formula & space group & theory & remark & magnetic moment per atom [μB per atom] \\
\hline
PaSn2Ge & P4/mmm & r²SCAN & - & 0.0 \\
TiVC2 & P6_3/mmc, No. 194 & r²SCAN & - & 0.2 \\
BiTa7O19 & P-6c2, No. 188 & r²SCAN & - & 0.0 \\
Zr2H3Se & P63/mmc & r²SCAN & - & 0.0 \\
Sc3Ti5N8 & R-3m & r²SCAN & - & 0.0 \\
Cs3KRe2N6 & Cm, No. 8 & r²SCAN & - & 0.0 \\
ScNbO4 & I4_1md, No. 109 & HSE06 & - & 0.0 \\
CaFeH3 & Pm-3m, No. 221 & r²SCAN & - & 0.2 \\
PbSn3O8 & C222, No. 21 & r²SCAN+rVV10 & - & 0.0 \\
RbBePO4 & Pna21 & r²SCAN & - & 0.0 \\
K2Na2InAl3Bi4Sb12 & Pm, No. 6 & r²SCAN+rVV10 & - & 0.0 \\
PrLuTeO6 & I4, No. 79 & r²SCAN0 & 4f moments left out & 0.0 \\
Na12Bi4O11 & Cm & r²SCAN+rVV10 & - & 0.0 \\
ScMn3Co8Si4 & Pm-3m & r²SCAN & - & 1.0 \\
Sb3Te2 & R-3m, No. 166 & r²SCAN+rVV10 & - & 0.0 \\
Bi2MnTiO6 & R3, No. 146 & r²SCAN+U & - & 0.0 \\